compound & space group & system & functional & remark & result \\
\hline
ordered Mg$_{0.5}$Zn$_{0.5}$O & P$\bar{6}$m2 & P = 4 GPa & rigid-ion Morse (force field) & - & cell volume per atom 10.7 A^3/atom \\
Mg$_{2}$ZrPd & P4/mmm & - & GGA-PBEsol & - & crystallographic density D$_{x}$ 5.506 g/cc; average nearest-neighbour interatomic distance 2.800 Å; cell length a 3.056 Å; unit-cell edge length c 7.953 Å; average distance from the Pd site to its 12 nearest neighbors 2.828 Å \\
LaCu2Ge2 & I4/mmm & - & GGA-PBEsol & without LO-TO splitting & top zone-centre optical mode 231 1/cm \\
tetrapalladium sulfide & P$\bar{4}$2$_{1}$c & +3.6% [100] uniaxial strain, lateral dimensions fixed & PET-OMat-S (machine-learned potential) & without LO-TO splitting & top zone-centre optical mode 292 1/cm \\
ordered K$_{0.5}$Rb$_{0.5}$MgBi & P4mm & - & LAK & - & formation energy -0.48 eV per atom \\
Sn5C3 & I-42m & - & PET-OMat-S+D3(BJ) (machine-learned potential) & - & VRH shear modulus G 49.70 GPa; VRH Young's modulus 125.3 GPa; C11 135.9 GPa; C12 67.26 GPa; C13 62.88 GPa; C33 127.5 GPa \\
MnCo4Pd & P2/m & - & PET-OMat-S (machine-learned potential) & - & formation energy 0.06 eV per atom \\
Al4N2PSb & Pm & - & DFT-LDA & - & electronic DOS in a window of about ±0.2 eV centered on the Fermi energy 0.111 states/eV per atom \\
TaZr$_{2}$ & I4/mmm & - & optB86b-vdW & - & formation energy 0.16 eV per atom \\
Sr$_{2}$LiO$_{2}$Br & R$\bar{3}$m & - & GGA-PBEsol & - & static ε$_{r}$ 7.5 \\
TiPdS$_{2}$ & P$\bar{6}$m2 & - & GGA-PBEsol & - & crystallographic density D$_{x}$ 5.294 g/cc; average nearest-neighbour interatomic distance 2.293 Å; cell length a 3.250 Å; unit-cell edge length c 7.487 Å; average distance from the Ti site to its 6 nearest neighbors 2.393 Å \\
InBr$_{2}$I & P6$_{3}$/mmc & - & r²SCAN & - & formation energy -0.52 eV per atom \\
ZnPbPAs & R3m & - & v2-sregTM & - & electronic DOS in a window of about ±0.2 eV centered on the Fermi energy 0.070 states/eV per atom \\
ordered GaMo$_{0.5}$W$_{0.5}$O$_{4}$F & P$\bar{4}$m2 & -1.6% [100] uniaxial strain & HSE & - & computed direct band gap 4.975 eV; strain energy per atom 1.634 meV per atom; uniaxial stress (tension positive) -2.469 GPa \\
tantalum disulfide & R$\bar{3}$m & -0.8% [1$\bar{1}$00] uniaxial strain & rVV10 & - & frequency of the lowest Γ-point optical mode (negative values denote imaginary frequencies) 205.3 1/cm \\
ordered Si$_{0.4}$Ge$_{0.6}$ & R$\bar{3}$m & - & r²SCAN & - & computed direct band gap 0.948 eV \\